Calculated properties

According to r2SCAN+rVV10, SiF4/β-Si3N4(0001) with 6.0 OH and 6.0 NH per nm² (coverage 0.67 per nm², intact) (remark: the surface is metastable, as it has a lower form) has a surface deformation energy of 0.01 eV, an adsorbate distortion energy of 0.01 eV, an interaction energy of the strained adsorbate and surface in the distortion/interaction analysis of -0.42 eV, a nonlocal dispersion component of E_ads of -0.21 eV, a ΔZPVE upon adsorption of 0.02 eV and a maximum harmonic frequency of the adsorbate of 1034 cm^-1. At the CCSD(T)//ωB97X-D3(BJ) level, the gas-phase dipolar dissociation e⁻ + TiF3(NH3) → TiF3⁻ + NH3⁺ + e⁻ (remark: not checked against measurements; spin-contaminated) shows a 0 K thermochemical threshold energy of 10.21 eV. According to CCSD(T)//ωB97X-D3(BJ), the electron-induced dipolar dissociation of gaseous RuF2Cl into F⁻ and RuFCl⁺ (remark: not checked against measurements) has a 0 K thermochemical threshold energy of 10.14 eV. At the ωB97M-V//ωB97X-D3(BJ) level, the gas-phase dissociation SnCl4(NMe3)⁺ (in loosely held pieces) → SnCl3(NMe3) + Cl⁺ (remark: not checked against measurements) shows an energy change on dissociation at 0 K of 8.15 eV. According to RPBE on rescaled rev-vdW-DF2 geometries, substitutional Ag at a site 3.7 Å below the Cu(110) surface (remark: the same calculation in rev-vdW-DF2 missed its lab check on pure metals) has a substitutional formation energy E_form (Ag supplied by solid silver, Cu removed to solid copper) of 0.41 eV. At the r2SCAN level, O interstitial in low-density amorphous InGaZnO4 (4.75 g/cm³) (at a site where it rests at charge 0 as a peroxide ion, with O bonded to Ga at 1.91 Å, Zn at 2.03 Å, and O bonded to Ga at 1.89 Å, Zn at 2.20 Å) (remark: a learned potential made the glass; not checked against measurements, and a related check on crystals missed; a single hole may be bound too weakly; one site in one model; a lower form of another sort isn't counted) shows a (-/0) charge transition level below the CBM of 0.67 eV, a (2-/-) charge transition level below the CBM of 1.07 eV, a (-/0) charge transition level above the VBM of 0.93 eV and a (2-/-) charge transition level above the VBM of 0.53 eV. At the harmonic transition-state theory on r2SCAN+rVV10//rev-vdW-DF2 level, the transfer of one oxygen atom from adsorbed RhO(acac) to the Rh(111) surface to leave adsorbed Rh(acac) (acac: acetylacetonate) (remark: the same calculation in rev-vdW-DF2 missed its lab check on barriers; the slab's lower magnetic state isn't used) shows a log10(kf/s⁻¹) at 200 °C of 7.6, a log10(kf/s⁻¹) at 300 °C of 8.6, a log10(kf/s⁻¹) at 400 °C of 9.3 and a log10(k_rev/s⁻¹) at 300 °C, per site at unit coverages of 10.8. According to rev-vdW-DF2, the Al(CH3)3* + TaBr5* → Al(CH3)3Br* + TaBr4* step on the (110) surface of Al3Ta with Al termination (remark: this method puts whole depositions too far uphill) has an energy change of the surface reaction, each species adsorbed on its own of -0.75 eV. At the r2SCAN+rVV10//rev-vdW-DF2 level, Pt(CH2CHCH2)(CH2CCH2)(a) → Pt(CH2CHCH2)(a) + CH2CCH2(a) on the platinum (111) surface (remark: this method puts whole depositions too far uphill) shows an energy change of the surface reaction, each species adsorbed on its own of -0.15 eV. At the PBEsol level, cubic boron arsenide shows an on-site IFC of As (isotropic) of 19.5 eV/Å². At the r2SCAN+rVV10//rev-vdW-DF2 level, the reaction TiBr3* → TiBr2* + Br* on Si-terminated C54-TiSi2(111) (remark: the same calculation in rev-vdW-DF2 missed its lab check) shows a forward activation barrier from the adsorbed reactant of 0.12 eV. According to LAK on r2SCAN geometries, an O atom (bonded to 1 In and 2 Ga at 1.81 to 2.16 Å) in non-crystalline In–Ga–Zn oxide with [In]:[Ga]:[Zn] = 2:1:1 (defect-free, quenched sample 2) (remark: such values missed their lab check; a learned potential made the glass) has a ¹⁷O NMR quadrupolar coupling parameter C_Q of -4.72 MHz.